Calculated properties

- ZnAg₂F₅ (Cmcm), (001) facet, 10.6-Å-thick slab: SevenNet-l3i5 (machine-learned potential) surface energy 0.14 J/m^2
- Pt₇Ti (I4/mmm), (100) facet, 5.8-Å-thick slab: DFT (LDA) (remark: doubtful: it includes the strain energy of another functional's geometry) surface energy 2.80 J/m^2
- Rh₅Ti₄Mg (P4/mmm), (110) facet, 8.8-Å-thick slab: DFT-HSE06 (remark: doubtful: it includes the strain energy of another functional's geometry) surface energy 1.59 J/m^2
- Ti₂In₂O₇ (C2/m), (110) facet, 15.6-Å-thick slab: MS-B86bl (remark: doubtful: it includes the strain energy of another functional's geometry) surface energy 0.79 J/m^2
- Sn₂InNi₈ (Immm), (001) facet, 16.4-Å-thick slab: OFR2 (remark: doubtful: it includes the strain energy of another functional's geometry) surface energy 1.98 J/m^2
- SnZrHf (P4/nmm), (100) facet, 10.2-Å-thick slab: r²SCAN+rVV10 (remark: doubtful: it includes the strain energy of another functional's geometry) surface energy 2.05 J/m^2
- Ga₂Ni₂Sr (Fddd), (010) facet, 7.8-Å-thick slab: DFT-PBEsol surface energy 1.16 J/m^2
- Rh₃TiHf₂ (P4/mmm), (110) facet, 8.7-Å-thick slab: DFT-HSE06 (remark: doubtful: it includes the strain energy of another functional's geometry) surface energy 1.66 J/m^2
- Ta2RuPt (I4/mmm), (100) surface, 4.0 Å film: MS0 (remark: doubtful: it includes the strain energy of another functional's geometry) surface energy 2.95 J/m^2
- Hf5NbRu4 (P4/mmm), (110) surface, 9.1 Å film: optB88-vdW (remark: doubtful: it includes the strain energy of another functional's geometry) surface energy 2.32 J/m^2
- Mo₆V (R3̄m), (101̄1) facet, 3.7-Å-thick slab: DFT-r2SCAN surface energy 3.22 J/m^2
- Ga₄InAs₅ (Cm), (010) facet, 8.1-Å-thick slab: PET-OMat-S (machine-learned potential) surface energy 0.51 J/m^2
- Mo₆Ta₅Hf (Immm), (001) facet, 20.4-Å-thick slab: r²SCAN+SOC (remark: doubtful: it includes the strain energy of another functional's geometry) surface energy 2.86 J/m^2
- Mo₅W₇ (C2/m), (100) facet, 13.3-Å-thick slab: PET-OMat-S (machine-learned potential) surface energy 2.99 J/m^2
- Cu₂Ni₇ (P6̄2m), (101̄0) facet, 17.6-Å-thick slab: BEEF-vdW (remark: doubtful: it includes the strain energy of another functional's geometry) surface energy 1.64 J/m^2
- Ni₂TiSi₃ (I4/mmm), (101) facet, 7.3-Å-thick slab: DFT-HSE06 (remark: doubtful: it includes the strain energy of another functional's geometry) surface energy 1.94 J/m^2
- CrP₄ (C2/c), (001) facet, 7.9-Å-thick slab: DFT-PBEsol (remark: doubtful) surface energy 1.08 J/m^2
- MnFeGa (I4mm), (110) surface, 9.2 Å film: DFT-r2SCAN (remark: doubtful) surface energy 1.48 J/m^2
- MoTi₄ (I4/m), (110) facet, 10.1-Å-thick slab: EAM (force field) surface energy 1.43 J/m^2
- C40 CrSi₂, (0001) facet, 8.4-Å-thick slab: rSCAN (remark: doubtful: it includes the strain energy of another functional's geometry) surface energy 1.98 J/m^2
- PdMgSr (Pnma), (100) facet, 15.0-Å-thick slab: DFT-r2SCAN surface energy 0.89 J/m^2
- SnAuCa₄N₂ (Amm2), (010) facet, 8.7-Å-thick slab: DFT-HSE06 (remark: doubtful: it includes the strain energy of another functional's geometry) surface energy 1.14 J/m^2
- Al₄InN₅ (I4̄), (100) facet, 14.2-Å-thick slab: PBEsol+D3 (remark: doubtful: it includes the strain energy of another functional's geometry) surface energy 3.94 J/m^2
- CuCo (R3̄m), (101̄1) facet, 6.4-Å-thick slab: PET-OMat-S (machine-learned potential) surface energy 1.94 J/m^2
- Mg₂GeO₄ (Pbam), (110) facet, 8.9-Å-thick slab: rigid-ion Morse (force field) surface energy 1.78 J/m^2
- BiTiHf (Pnma), (001) facet, 9.1-Å-thick slab: DFT-HSE06 (remark: doubtful: it includes the strain energy of another functional's geometry) surface energy 1.34 J/m^2
- Cd5Se3Te2 (I-4m2), (100) surface, 4.4 Å film: PET-OMat-S (machine-learned potential) surface energy 0.18 J/m^2
- GaAl₂P₂As (Imm2), (010) facet, 7.8-Å-thick slab: DFT-PBEsol surface energy 0.88 J/m^2
- Al4NP3 (R3m), (11-20) surface, 5.5 Å film: DFT-PBEsol surface energy 0.85 J/m^2
- NbTaGe (Pnma), (001) facet, 4.2-Å-thick slab: DFT-r2SCAN surface energy 2.27 J/m^2
- Al₂GaP₂Sb (I4̄m2), (100) facet, 6.0-Å-thick slab: DFT (LDA) (remark: doubtful: it includes the strain energy of another functional's geometry) surface energy 0.90 J/m^2
- HT-TiPtGe (Pnma), (001) surface, 15.0 Å film: DFT-r2SCAN surface energy 2.05 J/m^2